We ran r2SCAN on the (011) face of orthorhombic BaY2ZnO5 (Pnma) (Zn termination above O, from the bulk band edges) and found that its ionisation energy is 4.58 eV.
We ran HSE06 on the (010) face of monoclinic MnFeSi2O6 (C2/c) (a half-occupied layer of Fe termination above 2 O, from the bulk band edges) and found that its ionisation energy is 6.15 eV.